DFT results

crystal & space group & system & theory & exothermicity of O$_2$ uptake (RPA) [eV per molecule] \\
\hline
tetragonal ZrVSi & P4/nmm & reaction: uptake_O2 & the RPA on a reaction (on r²SCAN's orbitals) & 10.09 \\